Computed values

1. aqueous cleavage of the B-O bond of B(OH)2-OPO(OH)2 (a cluster model of borophosphosilicate glass) by HF with H3O⁺, 3 further explicit waters, etchant at 1 mol/L, its parts already together, associative path: ωB97M-V/C-PCM//B3LYP-D4 (remark: this method missed its lab check) overall free-energy barrier ΔG‡ (25 °C, largest climb from the reactants or any earlier minimum) 42.7 kJ/mol, log₁₀(k_TST/s⁻¹) per bond (25 °C, [preassociated etchant] = 1 M) 5.3
2. Ge–Si bond cleavage by aqueous OH⁻ in Ge(OSiH3)2(SiH3)-SiH3 (a cluster model of SiGe beneath its native oxide), 3 further explicit waters, etchant at 1 mol/L, associative path: ωB97M-V/C-PCM//B3LYP-D4 (remark: this method missed its lab check; rough, as its top isn't a saddle; ωB97M-V's barriers for Ge and SiGe are far above those from measured etch rates) overall free-energy barrier ΔG‡ (25 °C, largest climb from the reactants or any earlier minimum) 74.1 kJ/mol, log10 of the Eyring rate constant per bond (s⁻¹) at 25 °C and 1 M etchant -0.2